[PET-OMat-S (machine-learned potential)] B2NAs (P3m1, no. 156): volume = 9.9 Å³ per atom
[PBEsol] Pb2SSe (P4/mmm, no. 123), (110)-oriented surface, t_film = 9.0 Å: electron affinity = 3.74 eV